DFT results

ScPt2In (P4/mmm), (110) surface, 17.0 Å film
functional: SCAN+rVV10
work function Φ: 4.44 eV

TaV3O10 (tantalum vanadium oxide) (#115), N_O center (next to 1 V), 10% N
functional: HSE06+D3(BJ)
remark: doubtful
computed widest gap in the density of states around EF: 1.173 eV

Ca2Ni3P4 (calcium nickel phosphide) (#115), Co_Ni center (site 1 of 3), 1 in 12
functional: r2SCAN
lattice parameter a: 3.874 angstrom
lattice constant c: 9.158 angstrom
avg. dopant–NN distance (4 neighbors): 2.245 angstrom
relative variation of the volume per atom: -0.188 %

Ti2NbRh3 intermetallic (#123), (110) surface, 6.2 Å film
functional: HSE06
electronic DOS in a window of about ±0.2 eV centered on the Fermi energy: 0.513 states/eV per atom